{"formula": "FePdNi", "sg": "I4mm", "xc": "PBEsol", "frequency of the lowest Γ-point optical mode (negative values denote imaginary frequencies) [cm-1]": 143.8}
{"formula": "Au4PdCa5", "sg": "P4/mmm", "xc": "HISS", "remark": "doubtful: the k-mesh, or the interpolation on it, may be too coarse", "D(E) averaged from about 0.2 eV below to about 0.2 eV above EF [states/eV per atom]": 0.439}
{"formula": "CrCsTe2", "sg": "R3m", "xc": "MACE-MPA-0 (machine-learned potential)", "G_Hill [GPa]": 19.29, "VRH-averaged elastic modulus E [GPa]": 47.97, "elastic stiffness constant C11 [GPa]": 55.28, "elastic stiffness constant C12 [GPa]": 18.27, "elastic stiffness constant C13 [GPa]": 16.74, "elastic stiffness constant C33 [GPa]": 66.98}
{"formula": "Y5Ge3", "sg": "P63/mcm", "case": "at 1.5 GPa", "xc": "LDA", "V/N [Å3/atom]": 23.2}